Computed values

crystal; case; theory; remark; result
Ti(CH3)2Cp adsorbed on Si/Ti-terminated Ti5Si3(0001); -; RPBE//rev-vdW-DF2; "the same calculation in rev-vdW-DF2 missed its lab check; the program warned about an electronic state"; formation energy relative to Ti(s), CH4(g) and H2(g) 6.21 eV
interstitial F in amorphous In-Ga oxide (In:Ga = 1:2); at a site where it rests at charge -1 as a fluoride ion, with F bonded to Ga at 1.98 Å, In at 2.17 Å, In at 2.29 Å, Fermi level at the conduction band minimum, against ½F2; HSE06 (relaxed in HSE06); "a learned potential made the glass; not checked against measurements; one site in one model; includes a lasting rearrangement of the glass"; formation energy of the defect in the -1 charge state -3.04 eV
Nb on Hf's site near the interface of monoclinic HfO2(001) on amorphous SiO2; 1.0 Å into the monoclinic HfO2 from interface 2, at a site bonded to 7 O, Fermi level at the VBM of monoclinic HfO2, against bcc Nb and hcp Hf; DFT-r2SCAN; "one site in one model; not checked against measurements"; "formation energy, charge state +1 0.03 eV; formation energy, charge state 0 3.51 eV; formation energy, charge state -1 7.84 eV"
CHC on Ru/Si-terminated CsCl-type RuSi(110) precovered with 14.4 Si atoms per square nanometre; 0.97 nm² cell; RPBE//rev-vdW-DF2; "the same calculation in rev-vdW-DF2 missed its lab check on clean surfaces; an adsorbed state may be short-lived"; "formation energy relative to CH4(g) and H2(g) 3.88 eV; weakening of adsorption relative to the clean surface (positive if weaker) -0.10 eV"
RuCl2 adsorbed on the Al/Ru termination of RuAl(110); -; r2SCAN+rVV10//rev-vdW-DF2; "the same calculation in rev-vdW-DF2 missed its lab check; the slab's lower magnetic state isn't used"; formation energy relative to Ru(s), HCl(g) and H2(g) -1.51 eV
atomic H adsorbed on Ru(10-15) precovered with 8.9 NH per nm²; 1.35 nm² cell; optB88-vdW//rev-vdW-DF2; the same calculation in rev-vdW-DF2 missed its lab check on clean surfaces; "formation energy E_f with respect to gaseous H2 -0.46 eV; weakening of adsorption relative to the clean surface (positive if weaker) 0.15 eV"
nitrogen on the oxygen site near the interface of a-Al2O3 on a-InGaZn4O7; 1.0 Å into the amorphous InGaZn4O7 from interface 1, at a site bonded to 1 Al + 2 Ga + 1 Zn, Fermi level at the VBM of amorphous InGaZn4O7, against N2 molecules and O2 molecules; DFT-r2SCAN; "one site in one model; not checked against measurements"; "formation energy, charge state 0 4.24 eV; formation energy, charge state -1 4.79 eV"
SiH2CH3 on Si-terminated CoSi2(111) with 5.4 Co atoms per nm² preadsorbed; 1.12 nm² cell; RPBE//rev-vdW-DF2; the same calculation in rev-vdW-DF2 missed its lab check on clean surfaces; "formation energy relative to CH4(g), SiH4(g) and H2(g) -1.15 eV; weakening of adsorption relative to the clean surface (positive if weaker) -1.16 eV"
Ti(CH3)Cp2 adsorbed on N/Ti-terminated TiN(100); -; r2SCAN+rVV10//rev-vdW-DF2; the same calculation in rev-vdW-DF2 missed its lab check; formation energy relative to Ti(s), CH4(g) and H2(g) 10.54 eV
Hf(NH2)F4 adsorbed on the Hf/N termination of HfN(100); -; RPBE//rev-vdW-DF2; the same calculation in rev-vdW-DF2 missed its lab check; formation energy referenced to solid Hf and gas-phase HF, NH3 and H2 -10.25 eV
COOH on Cl-precovered Ir(111) (7.8 Cl/nm²); 1.03 nm² cell; optB88-vdW//rev-vdW-DF2; "the same calculation in rev-vdW-DF2 missed its lab check on clean surfaces; the layer rearranges into a higher form than its reference, and a lower one may exist; the search may have missed a lower arrangement of the layer"; "formation energy relative to H2O(g), CH4(g) and H2(g) 1.45 eV; weakening of adsorption relative to the clean surface (positive if weaker) 0.47 eV"
SiH3 adsorbed on Si-terminated IrSi(011) (axes b < a < c) precovered with 8.9 CH3 per nm²; 1.57 nm² cell; optB88-vdW//rev-vdW-DF2; "the same calculation in rev-vdW-DF2 missed its lab check on clean surfaces; the layer has a lower arrangement that the search missed"; formation energy relative to SiH4(g) and H2(g) -0.59 eV
O_i near the SiO2/Al0.25Ga0.75N interface, both polar faces of Al0.25Ga0.75N; 0.3 Å into the amorphous SiO2 from interface 2, the N face, (000-1), of Al0.25Ga0.75N against SiO2, bonded to 1 Ga + 1 O + 1 Si at charge +2, bonded to 1 Ga + 1 Si at charge -2, Fermi level at the VBM of Al0.25Ga0.75N, against O2 molecules; HISS; "one site in one model; its depth differs with its charge; not checked against measurements"; formation energy, charge state -1 3.85 eV
SiF2N(CH3)2 adsorbate on the Si termination of HfSi(210) (axis convention b < c < a); -; r2SCAN+rVV10//rev-vdW-DF2; the same calculation in rev-vdW-DF2 missed its lab check; ΔEf (references: CH4(g), NH3(g), SiH4(g), HF(g), H2(g)) -2.60 eV
Ni(CH3CH(CH2)NCHCHNCH(CH3)CH3)(iPr-dad) adsorbed on Al-terminated NiAl(100); iPr-dad: 1,4-diisopropyl-1,4-diazabutadiene; r2SCAN+rVV10//rev-vdW-DF2; the same calculation in rev-vdW-DF2 missed its lab check; formation energy referenced to solid Ni and gas-phase CH4, NH3 and H2 11.14 eV
SiHI2 on the Co/Si-terminated (100) surface of CoSi at an initial CH2CHCH2 coverage of 3.4 nm⁻²; 1.17 nm² cell; optB88-vdW//rev-vdW-DF2; "the same calculation in rev-vdW-DF2 missed its lab check on clean surfaces; the layer rearranges into a higher form than its reference, and a lower one may exist"; "formation energy relative to HI(g), SiH4(g) and H2(g) -2.80 eV; weakening of adsorption relative to the clean surface (positive if weaker) 0.86 eV"